Simulation summary

Task: estimate the HSE06@PBE result for HfGeSi2O8 (Imm2, #44).
Answer: theoretical band gap 4.57 eV

Task: estimate the B3LYP result for ordered Ga0.5Al0.5As0.25Sb0.75 (R3m, #160) (-2.25% strain along the [0001] axis, no transverse cell relaxation).
Answer: theoretical band gap 1.36 eV

Task: estimate the DFT-PBEsol result for a sheet of WMoS4 (-1.5% biaxial strain in its plane).
Answer: theoretical band gap 1.78 eV

Task: estimate the PBE0@PBE result for CaMgTe2 (P3m1) (+3.6% biaxial strain in the (0001) plane).
Answer: theoretical band gap 3.29 eV